Pb2ZrTiO6 (space group P4/mmm), on the lattice of Ba2ZrTiO6; r²SCAN; average nearest-neighbour interatomic distance: 2.172 Å; Pb-site bond length averaged over the 12 nearest neighbours: 2.906 Å
LaZn (space group Pm-3m), on the lattice of YZn; PBE; B0: 82 GPa
Y2Sc2InN5 (space group I4/mmm); PBE; volume: 13.2 Å3/atom
YCl3, sheet; PBE; harmonic mean of the directional hole effective masses: 1.584 m_e
Ni2PBr (space group R3m); SevenNet-l3i5 (machine-learned potential) (remark: doubtful: it relaxed to a cell whose proportions differ from the given one's by over 8%); elastic tensor component C11: 59.28 GPa; elastic tensor component C12: 130.3 GPa; elastic tensor component C13: 74.03 GPa; elastic tensor component C33: 100.2 GPa; elastic tensor component C44: -94.04 GPa
TiNbRuCo (space group P4mm); PBE; volume: 14.6 Å3/atom
Li2YBiS4 (space group C2/m); SevenNet-l3i5+D3(BJ) (machine-learned potential); enthalpy of formation: -1.43 eV atom⁻¹
WTi3O8 (space group P2/m), +1.5% shear strain between [010] and [001]; r²SCAN (remark: doubtful); near-Fermi-level density of states (DOS, window half-width ≈ 0.4 eV): 0.388 states/eV per atom